Relaxed structures from a DFT study of Pt on Sn's site in SnO2 (P42/mnm)

They can include metastable forms and reference structures, such as a clean host or a free molecule. Learned potentials proposed many of the starting structures, and made any amorphous part.

A periodic cell (O80PtSn39, charge +1, net moment 1 μB), relaxed in HSE06:
120
Lattice="9.5191 -4.7596 -6.4013 -4.7596 -9.5191 6.4013 -9.5191 4.7596 -6.4013" pbc="T T T"
O 0.893 -0.891 -11.258
O 1.441 -3.278 -9.613
O -1.452 -1.457 -9.597
Sn 0 0 -9.598
O -3.275 1.441 -9.613
O -3.846 -5.704 -7.993
O -0.932 -3.852 -7.997
O 3.839 -3.837 -8.008
Sn -2.381 -2.382 -7.994
Sn 2.377 -2.38 -8.002
O -3.835 -0.923 -8.002
O 0.92 -0.921 -8.005
O -5.672 0.926 -8.005
O -3.388 -8.147 -6.401
O -1.5 -6.261 -6.401
O 3.302 -6.217 -6.401
Sn -4.765 -4.756 -6.401
Sn -0.008 -4.77 -6.401
Sn 4.751 -4.756 -6.401
O -3.304 -3.308 -6.401
O 1.454 -3.307 -6.401
O 6.215 -3.303 -6.401
O -6.218 -1.457 -6.401
O -1.455 -1.461 -6.401
Sn -4.756 -0.001 -6.401
Sn 0 0 -6.401
O -8.057 1.458 -6.401
O -3.298 1.46 -6.401
O -5.652 -8.628 -4.857
O -0.943 -8.604 -4.81
O 3.849 -8.592 -4.803
Sn -7.146 -7.136 -4.811
Sn -2.384 -7.143 -4.777
Sn 2.38 -7.139 -4.8
Sn 7.144 -7.136 -4.777
O -3.846 -5.704 -4.81
O 0.91 -5.686 -4.802
O 5.702 -5.674 -4.81
O -0.932 -3.852 -4.806
O -5.681 -3.843 -4.798
O 3.839 -3.837 -4.794
Sn -7.139 -2.38 -4.8
Sn -2.381 -2.382 -4.809
Sn 2.377 -2.38 -4.801
O -8.598 -0.916 -4.797
O -3.834 -0.923 -4.801
O 0.92 -0.921 -4.797
O -5.673 0.926 -4.798
Sn -7.133 2.376 -4.811
O -1.484 -10.961 -3.211
Sn -0.006 -9.516 -3.2
Sn 4.761 -9.524 -3.199
O -3.308 -8.062 -3.196
O 1.456 -8.061 -3.203
O 6.221 -8.065 -3.193
O -6.2 -6.241 -3.212
O -1.462 -6.213 -3.193
O 3.304 -6.217 -3.203
Sn -9.526 -4.756 -3.201
Sn -4.758 -4.764 -3.202
Sn -0.001 -4.755 -3.199
Sn 4.766 -4.763 -3.2
O -8.063 -3.302 -3.198
O -3.298 -3.306 -3.209
O 1.441 -3.278 -3.19
O -10.981 -1.454 -3.209
O -6.215 -1.458 -3.198
O -1.452 -1.457 -3.206
Sn -9.52 0.005 -3.202
Sn -4.753 -0.003 -3.201
Sn 0 0 -3.205
O -3.275 1.442 -3.19
Sn 2.373 -11.895 -1.59
O 0.913 -10.445 -1.603
O -5.68 -8.598 -1.604
O -0.925 -8.596 -1.601
O 3.838 -8.603 -1.604
Sn -7.136 -7.139 -1.6
Sn -2.378 -7.137 -1.593
Sn 2.38 -7.139 -1.601
O -8.599 -5.682 -1.607
O -3.827 -5.667 -1.596
O 0.921 -5.676 -1.604
O -10.462 -3.845 -1.591
O -5.67 -3.833 -1.599
O -0.913 -3.815 -1.592
Sn -11.903 -2.384 -1.625
Sn -7.139 -2.38 -1.601
Sn -2.376 -2.376 -1.625
Sn 2.386 -2.383 -1.59
O -8.609 -0.927 -1.599
O -3.817 -0.915 -1.591
O 0.892 -0.891 -1.545
O -1.462 -10.979 0
O 3.298 -10.977 0
Sn -0.003 -9.519 0
O -3.305 -8.058 0
O 1.458 -8.062 0
O -10.975 -6.216 0
O -6.214 -6.213 0
O -1.456 -6.212 0
Sn -9.511 -4.763 0
Sn 0.006 -4.763 0
Sn -4.751 -4.749 0
O -8.061 -3.302 0
O -3.26 -3.258 0
O -1.371 -1.372 0
Pt 0 0 0
O 0.913 -10.445 1.604
O -5.68 -8.598 1.604
O -0.925 -8.596 1.6
Sn -7.136 -7.139 1.6
Sn -2.378 -7.137 1.593
O -8.599 -5.682 1.607
O -3.827 -5.667 1.596
O -0.913 -3.815 1.591
O -1.485 -10.961 3.211
O -3.308 -8.062 3.196
O -6.2 -6.241 3.212
O -5.652 -8.628 4.856

A periodic cell (O80PtSn39), relaxed in HSE06:
120
Lattice="9.5191 -4.7596 -6.4013 -4.7596 -9.5191 6.4013 -9.5191 4.7596 -6.4013" pbc="T T T"
O 0.898 -0.899 -11.239
O 1.441 -3.288 -9.61
O -1.456 -1.455 -9.594
Sn 0 0 -9.61
O -3.282 1.448 -9.608
O -3.836 -5.683 -8.002
O -0.931 -3.846 -7.999
O 3.834 -3.836 -8.006
Sn -2.385 -2.379 -8.001
Sn 2.372 -2.382 -8.003
O -3.842 -0.918 -8
O 0.919 -0.922 -8.005
O -5.683 0.932 -8.007
O -3.336 -8.096 -6.402
O -1.478 -6.246 -6.402
O 3.301 -6.217 -6.402
Sn -4.759 -4.761 -6.402
Sn -0.013 -4.771 -6.402
Sn 4.758 -4.757 -6.402
O -3.305 -3.301 -6.402
O 1.45 -3.306 -6.402
O 6.211 -3.297 -6.402
O -6.221 -1.453 -6.402
O -1.459 -1.458 -6.402
Sn -4.765 0.011 -6.402
Sn 0 0 -6.402
O -8.056 1.45 -6.402
O -3.297 1.461 -6.402
O -5.657 -8.621 -4.838
O -0.923 -8.604 -4.802
O 3.843 -8.596 -4.803
Sn -7.126 -7.151 -4.811
Sn -2.399 -7.163 -4.801
Sn 2.38 -7.14 -4.801
Sn 7.159 -7.116 -4.801
O -3.836 -5.683 -4.803
O 0.918 -5.683 -4.803
O 5.683 -5.675 -4.802
O -5.677 -3.836 -4.8
O -0.931 -3.846 -4.805
O 3.834 -3.836 -4.799
Sn -7.139 -2.38 -4.802
Sn -2.385 -2.379 -4.804
Sn 2.372 -2.382 -4.801
O -8.601 -0.924 -4.8
O -3.842 -0.918 -4.805
O 0.919 -0.922 -4.799
O -5.683 0.932 -4.798
Sn -7.152 2.391 -4.811
O -1.477 -10.968 -3.207
Sn 0 -9.523 -3.2
Sn 4.768 -9.516 -3.202
O -3.303 -8.064 -3.193
O 1.46 -8.064 -3.202
O 6.222 -8.053 -3.207
O -6.2 -6.232 -3.209
O -1.462 -6.226 -3.207
O 3.3 -6.215 -3.202
Sn -9.519 -4.763 -3.203
Sn -4.751 -4.757 -3.201
Sn -0.008 -4.763 -3.202
Sn 4.76 -4.756 -3.2
O -8.059 -3.305 -3.201
O -3.297 -3.294 -3.196
O 1.441 -3.288 -3.194
O -10.981 -1.466 -3.196
O -6.219 -1.455 -3.201
O -1.456 -1.455 -3.211
Sn -9.527 -0.003 -3.201
Sn -4.759 0.003 -3.203
Sn 0 0 -3.194
O -3.282 1.448 -3.196
Sn 2.393 -11.91 -1.592
O 0.924 -10.452 -1.605
O -5.678 -8.597 -1.604
O -0.917 -8.601 -1.599
O 3.842 -8.595 -1.603
Sn -7.131 -7.138 -1.602
Sn -2.374 -7.14 -1.6
Sn 2.38 -7.14 -1.601
O -8.593 -5.684 -1.604
O -3.828 -5.674 -1.598
O 0.918 -5.684 -1.603
O -10.442 -3.845 -1.601
O -5.676 -3.837 -1.6
O -0.922 -3.836 -1.601
Sn -11.918 -2.403 -1.602
Sn -7.139 -2.38 -1.602
Sn -2.36 -2.357 -1.602
Sn 2.367 -2.369 -1.592
O -8.602 -0.923 -1.6
O -3.836 -0.915 -1.601
O 0.898 -0.899 -1.565
O -1.462 -10.981 -0.001
O 3.298 -10.97 -0.001
Sn 0.006 -9.53 -0.001
O -3.299 -8.061 -0.001
O 1.463 -8.067 -0.001
O -10.97 -6.223 -0.001
O -6.208 -6.213 -0.001
O -1.454 -6.218 -0.001
Sn -9.517 -4.763 -0.001
Sn 0 -4.759 -0.001
Sn -4.746 -4.749 -0.001
O -8.06 -3.303 -0.001
O -3.28 -3.274 -0.001
O -1.423 -1.423 -0.001
Pt 0 0 -0.001
O 0.924 -10.452 1.603
O -5.678 -8.598 1.602
O -0.917 -8.601 1.597
Sn -7.131 -7.138 1.6
Sn -2.374 -7.14 1.598
O -8.593 -5.684 1.602
O -3.828 -5.674 1.596
O -0.922 -3.836 1.598
O -1.477 -10.967 3.205
O -3.303 -8.064 3.191
O -6.2 -6.232 3.207
O -5.657 -8.621 4.836
